According to PET-OMAD-S (machine-learned potential), titanium iridium rhodium antimonide (Ti$_{2}$IrRhSb$_{2}$) (space group P-4m2) has a shear modulus (Hill average) of 46.81 GPa, a Young's modulus (Hill average) of 126.3 GPa, a highest zone-centre vibration of the computed cell of 271.4 cm⁻¹, an energy of mixing from TiRhSb and TiIrSb in the F-43m structure of -0.738 meV/atom, a Poisson's ratio (Hill average) of 0.349 and a longitudinal speed of sound in a polycrystal of 4.659 km/s.

At the r2SCAN level, cadmium zirconium lead oxide (CdZrPbO$_{5}$) (space group P-1) shows a mean electron effective mass of 0.35 electron masses.